| Compound | Space group | Case | Method | Result | experiment |
|---|---|---|---|---|---|
| SnGeSSe (11-20) surface | R3m | 8.0 Å film | PET-OMAD-S (machine-learned potential) | surface energy 0.3 J/m² | - |
| Li2HOI (001) surface | Pnma | 9.7 Å film | r2SCAN meta-GGA | surface energy 0.2 J/m² | - |
| CdIn2Se4 (cadmium indium selenide) | Aem2 | - | PW91 | volume 30 Å³ per atom | - |
| CsCl-type TlI | Pm-3m | (110) surface, 14.9 Å film | DFT-LDA | ionization energy 5.7 eV | TlI (Cmcm): ionisation energy 5.6 eV (p-type) |